Calculated properties

Calculations on CaMgAgAlS₄ in I-4, no. 82 with DFT-PBEsol yield a longitudinal sound velocity vl (polycrystalline) of 5.020 km/s, a S-wave velocity of the polycrystalline material of 2.016 km/s and a Debye characteristic temperature from elastic data of 238.1 K.

With DFT-PBEsol, we obtain for SrZnInSi₂ in Imm2, no. 44 a longitudinal sound velocity vl (polycrystalline) of 4.354 km/s, a S-wave velocity of the polycrystalline material of 2.214 km/s and a Debye characteristic temperature from elastic data of 267.7 K.

With DFT-PBEsol, we obtain for Cd₃ZnTe₃S in Pmm2, no. 25 a longitudinal sound velocity vl (polycrystalline) of 3.465 km/s, a S-wave velocity of the polycrystalline material of 1.713 km/s and a Debye characteristic temperature from elastic data of 184.6 K.

With DFT-r2SCAN, we obtain for ordered Mg₀.₂₅Cd₀.₇₅As₂ in C222, no. 21 a longitudinal sound velocity vl (polycrystalline) of 3.723 km/s, a S-wave velocity of the polycrystalline material of 2.021 km/s and a Debye characteristic temperature from elastic data of 229.1 K.

With DFT-PBEsol, we obtain for Y₃Zr₃Sb₂As₄ in P-1, no. 2 a longitudinal sound velocity vl (polycrystalline) of 5.004 km/s, a S-wave velocity of the polycrystalline material of 2.806 km/s and a Debye characteristic temperature from elastic data of 327.1 K.

With MACE-MPA-0 (machine-learned potential), we obtain for ScPtP in F-43m, no. 216 a longitudinal sound velocity vl (polycrystalline) of 4.846 km/s, a S-wave velocity of the polycrystalline material of 2.111 km/s and a Debye characteristic temperature from elastic data of 271.7 K.

With MACE-MPA-0 (machine-learned potential), we obtain for TiAuAl in F-43m a longitudinal sound velocity vl (polycrystalline) of 4.293 km/s, a S-wave velocity of the polycrystalline material of 1.909 km/s and a Debye characteristic temperature from elastic data of 240.5 K.

With DFT-PBEsol, we obtain for CsVSe₂ in C2/c, no. 15 a longitudinal sound velocity vl (polycrystalline) of 2.531 km/s, a S-wave velocity of the polycrystalline material of 1.344 km/s and a Debye characteristic temperature from elastic data of 141.2 K.

Calculations on Ta₈ZrNb₃ in C2/m, no. 12 with DFT-r2SCAN yield a longitudinal sound velocity vl (polycrystalline) of 4.206 km/s, a S-wave velocity of the polycrystalline material of 1.843 km/s and a Debye characteristic temperature from elastic data of 234.6 K.

Calculations on ZrCu₂Ga in Fm-3m, no. 225 with PET-OMat-S (machine-learned potential) yield a longitudinal sound velocity vl (polycrystalline) of 4.596 km/s, a S-wave velocity of the polycrystalline material of 2.034 km/s and a Debye characteristic temperature from elastic data of 276.5 K.

Calculations on ordered Mg₀.₂₅Hg₀.₇₅O in P-43m, no. 215 with GAM (remark: doubtful: the cell is unstable against strain in DFT) yield a longitudinal sound velocity vl (polycrystalline) of 3.607 km/s, a S-wave velocity of the polycrystalline material of 1.556 km/s and a Debye characteristic temperature from elastic data of 202.2 K.

Calculations on BaSrAu₄Ag₂Zn₄ in C2/m, no. 12 with DFT-PBEsol yield a longitudinal sound velocity vl (polycrystalline) of 3.258 km/s, a S-wave velocity of the polycrystalline material of 1.618 km/s and a Debye characteristic temperature from elastic data of 197.0 K.

With DFT-PBEsol, we obtain for Li₂HF in C2/m, no. 12 a longitudinal sound velocity vl (polycrystalline) of 8.100 km/s, a S-wave velocity of the polycrystalline material of 5.168 km/s and a Debye characteristic temperature from elastic data of 844.6 K.

With DFT-PBEsol, we obtain for Y₂IrNi₃ in R-3m, no. 166 a longitudinal sound velocity vl (polycrystalline) of 4.863 km/s, a S-wave velocity of the polycrystalline material of 2.432 km/s and a Debye characteristic temperature from elastic data of 326.4 K.

With DFT-PBEsol, we obtain for Mg₄GeSe₃S₂ in Cm, no. 8 a longitudinal sound velocity vl (polycrystalline) of 5.662 km/s, a S-wave velocity of the polycrystalline material of 3.337 km/s and a Debye characteristic temperature from elastic data of 408.9 K.

With DFT-PBEsol, we obtain for Sc2Cu3RhSi4 in C222 a longitudinal sound velocity vl (polycrystalline) of 6.276 km/s, a S-wave velocity of the polycrystalline material of 3.263 km/s and a Debye characteristic temperature from elastic data of 445.5 K.